compound  space group  system  method  nearest-neighbor Mo-F distance (charge state 0) [angstrom]  displacement of Mo from the lattice site in charge state 0 [angstrom]  nearest-neighbor Mo-F distance (charge state -2) [angstrom]  displacement of Mo from the lattice site in charge state -2 [angstrom]
rutile magnesium fluoride  P4$_{2}$/mnm, No. 136  molybdenum substitutional on magnesium  HSE06 hybrid DFT  2.08  0.00  2.10  0.81